First-principles data

When V_O in a-In-Ga-O (In:Ga = 2:1) (sample-averaged, E_F = CBM, ½O2 reference) is calculated with DD-PBE0 (remark: a learned potential made the glass; not checked against measurements), the E_f + E_m (lowest formation energy, long-range migration barrier), q = +2 is 3.35 eV. We ran B3LYP-D4/C-PCM with no outer waters on aqueous-phase [CoCl(OH)(H2O)4]+ (S = 0 state in an octahedral environment) (remark: a closed shell was kept, though an open one is lower; a species may have a lower form) and found that its largest harmonic wavenumber is 3788 cm-1. When an O atom (bonded to 2 In and 1 Zn at 1.96 to 2.10 Å) in a-InGaZnO4 (cooling rate 270 K/ps) (defect-free, melt-quenched sample 8) is calculated with r2SCAN with semicore states (remark: such values missed their lab check; a learned potential made the glass), the ¹⁷O quadrupolar coupling constant C_Q is 5.86 MHz. When C on the O site in m-HfO2 (O site with 4 Hf ligands, mean bond length 2.20 Å, net spin moment 1 μB when the charge is +1 and 0 μB when it is 0, metastable geometry at charge +1) is calculated with HSE06 + one-dimensional multiphonon theory (remark: one charge is never the lowest (negative U); the host also self-traps holes; such values missed their lab check badly, and real capture can be far faster), the σ_p(T = 300 K) for direct multiphonon capture of a hole at a defect of charge 0 is 9.5e-23 cm², the σ_p(T = 150 K) for direct multiphonon capture of a hole at a defect of charge 0 is 8.6e-24 cm², the σ_p(T = 450 K) for direct multiphonon capture of a hole at a defect of charge 0 is 9.6e-22 cm², the hole capture coefficient C_p at 300 K by direct multiphonon capture, initial charge state 0 is 6.3e-16 cm³/s and the E_a(σ_p) near 300 K, q = 0 before capture is 0.13 eV. When the reaction O-H* + HfCp(NMe2)3 → O-Hf(C5H5)(NMe2)2* + HNMe2 (HfCp(NMe2)3 = (cyclopentadienyl)tris(dimethylamido)hafnium) at a full inhibitor layer of methanesulfonic acid (bound by MeSO3H + OH* → CH3SO3* + H2O; 3.4 per nm²), less one molecule per cell, on a-SiO2 slab with 4.1 surface OH per nm² (lateral cell area: 1.45 nm²) is calculated with r2SCAN+rVV10 (remark: not checked against measurements; a spectator ligand has slipped on or left its metal; one patch of a glass that a learned potential made; the slab has a lower form), the ΔE, separated reactants → adsorbed products is -0.43 eV. We ran r2SCAN + defect scattering theory on C on the Si site in CoSi (P2_13) (remark: not checked against measurements; only the initial slope, as a whole at.% may add far less; may not be converged with the cell's size) and found that its dilute-limit defect resistivity per at.% is 78.1 μΩ cm per at.%. We ran ωB97X-D3(BJ) on gaseous GeF4(OH2) (name: aquatetrafluorogermanium) and found that its ZPE correction is 0.957 eV, its lowest harmonic frequency is 100 cm-1 and its largest harmonic wavenumber is 3906 cm-1. When NH3(ads) → NH2(ads) + H(ads) on CoAl(110) with mixed Al/Co termination is calculated with harmonic transition-state theory on RPBE//rev-vdW-DF2, the log10 of the forward rate constant in s⁻¹ at 200 °C is 2.4, the log10 of the forward rate constant in s⁻¹ at 300 °C is 4.1, the log10 of the forward rate constant in s⁻¹ at 400 °C is 5.4, the base-10 logarithm of the per-site reverse rate constant in s⁻¹ at 300 °C and unit coverages is 1.6 and the log10 of the reactive sticking coefficient at 300 °C is -7.9. When the band of the O-H stretch of hydrogen-bonded OH bonded to two Al (the lower in wavenumber of 2 such; one mode per cell) at the reacting site after the step O-H* + SiMe3(NMe2) → O-SiMe3* + HNMe2 on hydroxylated α-Al2O3(0001), with 15.3 bridging OH per nm² (1.4 nm² cell) is calculated with r2SCAN+rVV10 (remark: such values missed their lab check in r2SCAN+rVV10; the product may have lower forms), the harmonic wavenumber is 3701 cm-1 and the harmonic wavenumber after deuteration (H → D) is 2693 cm-1. When an O atom (neighbours Ga at 1.86 Å (which has 4 O), In at 2.16 Å (5 O), In at 2.26 Å (6 O); 2.71 Å from the defect) at an O vacancy holding one H (charge -1; as H on metal; the missing O was bonded to 2 In and 2 Ga; nearest metals Ga at 2.0 Å, In at 2.2 Å, In at 2.4 Å, Ga at 2.5 Å and Ga at 3.3 Å) in non-crystalline In-Ga oxide of metal composition In:Ga = 3:1 is calculated with r²SCAN (remark: such values missed their lab check; a learned potential made the glass; it may ionize in a larger cell; metals trap two of the electrons, and in HSE06 such forms are almost never as stable as charge +1; includes a lasting rearrangement of the glass), the ¹⁷O quadrupolar coupling constant C_Q is 3.90 MHz and the electric field gradient asymmetry parameter is 0.18. When a surface Ir atom (bonded to 9 Ir, and to Mo of the adsorbate; 0.2 Å above the adsorbate-free surface's top heavy atom) beside intact adsorbed MoF6 on clean (111) surface of iridium (surface coverage 0.98 nm⁻²) is calculated with PBEsol ΔSCF on r2SCAN+rVV10 geometries (remark: its lab check passed, but had no case like this; partly dissociated, with a bond stretched by over 18%), the Ir 4f7/2 core-level binding energy relative to E_F (calibrated against one experimental peak) is 60.63 eV and the Ir 4f7/2 chemical shift referenced to the substrate's own Ir 4f7/2 line is -0.18 eV. When the reaction SiCl2(g) + H* → SiHCl2* (insertion in a surface bond) at a surface Si atom on Si(110):H (1.25 nm² slab cell) is calculated with transition-state theory on rev-vdW-DF2//r2SCAN+rVV10 (remark: not checked against measurements), the decadic logarithm of the rate per available site in 1/s, from the gas phase over the barrier, at 1 Torr and 400 °C is -0.7, the decadic logarithm of the rate per available site in 1/s, from the gas phase over the barrier, at 1 Torr and 600 °C is -0.2, the decadic logarithm of the rate per available site in 1/s, from the gas phase over the barrier, at 1 Torr and 800 °C is 0.2, the decadic logarithm of the rate per available site in 1/s, from the gas phase over the barrier, at 1 Torr and 1000 °C is 0.5, the log10[k(400 °C)/s⁻¹], starting from the adsorbed state is 7.1 and the log10[k(600 °C)/s⁻¹], starting from the adsorbed state is 8.3. We ran r2SCAN+rVV10 on Sc-substituted m-phase HfO2 (P21/c) with a Sc cation fraction of 6.25% and a compensating O-vacancy fraction of 1.56% (coherent with the (111) plane of the polar phase at 0% biaxial strain, in its own most stable orientation, one SQS supercell (Hf30Sc2O63)) (remark: the monoclinic phase is strongly distorted) and found that its mean Born dynamical charge of Sc is 3.92 e, its mean Born dynamical charge of Hf is 5.17 e and its mean Born dynamical charge of O is -2.58 e. We ran r²SCAN on an O atom (bonded to 1 In and 2 Ga; to 2 In and 2 Ga without the defect; 2.95 Å from the defect) at interstitial H (charge +1; as a hydroxyl; nearest metals In at 2.5 Å, Zn at 2.5 Å, Zn at 2.5 Å, Ga at 2.7 Å and Ga at 3.0 Å) in amorphous In-Ga-Zn oxide (In:Ga:Zn = 3:1:2) (remark: such values missed their lab check; a learned potential made the glass) and found that its ¹⁷O quadrupolar coupling constant C_Q is 4.71 MHz and its electric field gradient asymmetry parameter is 0.20. When butanethiol adsorbed on Ru(0001), with a full layer of H in fcc hollows (1.01 nm² cell) is calculated with transition-state theory on r2SCAN+rVV10 (remark: not checked against measurements), the Arrhenius activation energy of molecular desorption at 250 °C is 0.55 eV, the base-10 logarithm of the Arrhenius A factor for non-dissociative desorption in s⁻¹ at 250 °C is 16.9, the log10 of the molecular desorption rate constant in s⁻¹ at 150 °C is 10.3, the log10 of the molecular desorption rate constant in s⁻¹ at 250 °C is 11.6, the log10 of the molecular desorption rate constant in s⁻¹ at 350 °C is 12.4 and the log10 of the molecular desorption rate constant in s⁻¹ at 450 °C is 13.0. We ran optB88-vdW//rev-vdW-DF2 on a TaSi2(11-20) slab (P6_422) (outer planes as cut: Si2/Ta2Si2/TaSi2/Si2 at depths of 0.0/0.1/1.3/2.4 Å) (remark: not checked against measurements) and found that its surface energy γ is 2.07 J m-2. We ran rev-vdW-DF2 on an adlayer of NH2 on Al/Sc-terminated Al3Sc(111) (1.16 nm² cell) (remark: not checked against measurements) and found that its adsorbate formation energy averaged over the layer, 0.9 nm⁻², with chemical potentials set by NH3(g) and H2(g) is -1.03 eV, its adsorbate formation energy averaged over the layer, 3.4 nm⁻², with chemical potentials set by NH3(g) and H2(g) is -1.03 eV, its adsorbate formation energy averaged over the layer, 5.2 nm⁻², with chemical potentials set by NH3(g) and H2(g) is -0.95 eV, its adsorbate formation energy averaged over the layer, 6.9 nm⁻², with chemical potentials set by NH3(g) and H2(g) is -0.91 eV, its adsorbate formation energy averaged over the layer, 8.6 nm⁻², with chemical potentials set by NH3(g) and H2(g) is -0.88 eV and its adsorbate formation energy averaged over the layer, 10.3 nm⁻², with chemical potentials set by NH3(g) and H2(g) is -0.86 eV. When S on the N site in Ta3N5 (Cmcm) (8f site, 3-fold Ta coordination, ⟨d⟩ = 2.01 Å) is calculated with HSE (remark: a further charge may be stable; this method missed its lab check), the max. stable charge state q is 1 e and the lower end of the stable charge-state range is 0.00 e. When the BF3/Mo(321) adsorption system is calculated with detailed balance with unit sticking on optB88-vdW//rev-vdW-DF2 (remark: the same calculation in rev-vdW-DF2 missed its lab check on binding energies), the lg(k_des/s⁻¹) at T = 200 °C is 8.1, the lg(k_des/s⁻¹) at T = 300 °C is 9.4 and the lg(k_des/s⁻¹) at T = 400 °C is 10.3. When the elementary step CNH* + * → CN* + H* on C54-TiSi2(111) with Si termination is calculated with optB88-vdW//rev-vdW-DF2 (remark: the same calculation in rev-vdW-DF2 missed its lab check; the surface itself rearranges), the activation barrier relative to the adsorbed reactant is 1.09 eV. When the reaction Al(EtCp)I* → Al(EtCp)* + I* on Al/Ir-terminated IrAl(110) is calculated with harmonic transition-state theory on optB88-vdW//rev-vdW-DF2 (remark: the same calculation in rev-vdW-DF2 missed its lab check on barriers; the barrier may be far too high, as the path may not begin at the reactant's lowest pose; no saddle, as the path falls straight to the products), the log10 of the forward rate constant in s⁻¹ at 200 °C is 10.1, the log10 of the forward rate constant in s⁻¹ at 300 °C is 10.8, the log10 of the forward rate constant in s⁻¹ at 400 °C is 11.3 and the base-10 logarithm of the per-site reverse rate constant in s⁻¹ at 300 °C and unit coverages is 7.2. We ran HISS on Os on the Si site in β-Si3N4 (total magnetization (μB): 1 for q = -1, 0 for q = -2, metastable minimum for q = -1) (remark: one charge is never the lowest (negative U); the spin is unsure; such values missed their lab check) and found that its full width at half maximum of the emission band at 0 K for electron capture at charge -1 is 0.51 eV and its emission FWHM at 0 K for hole capture in charge state -2 is 0.50 eV. When Cu on the In site in c-In2O3 (In(S6) site, q = +2, without phonon-carrier scattering, n_def = 1e20 cm⁻³) is calculated with PBEsol (partly with r2SCAN force constants) + T-matrix and Boltzmann transport (remark: the same calculation in r2SCAN missed its lab check on dopants that give free carriers; the defect's scattering is probably a little low; sensitive to a small gap between the defect's levels), the lattice thermal conductivity at 300 K with a boundary scattering length of 20 nm is 3.32 W m⁻¹ K⁻¹, the lattice thermal conductivity at 300 K with a boundary scattering length of 100 nm is 5.48 W m⁻¹ K⁻¹ and the lattice thermal conductivity at 300 K with a boundary scattering length of 1000 nm is 9.18 W m⁻¹ K⁻¹. We ran r2SCAN + T-matrix and Boltzmann transport on Au on the Si site in zinc-blende GeSi (F-43m) (single-mode RTA at T = 300 K, ordered approximant, net defect charge -1 e, 1×10²⁶ defects/m³, e-ph scattering omitted) (remark: this method missed its lab check on dopants that give free carriers; rough, as its electronic state depends on the k-points; the real, disordered material conducts heat much less well; sensitive to a small gap between the defect's levels) and found that its 50% accumulation frequency of the lattice thermal conductivity is 2.3 THz and its phonon mean free path (MFP) at which cumulative κ reaches 50% of the total is 72 nm.